Simulation summary

r2SCAN+rVV10 run on LiSrAs (P63/mmc), (10-11) facet finished: specific surface energy = 0.8 J/m^2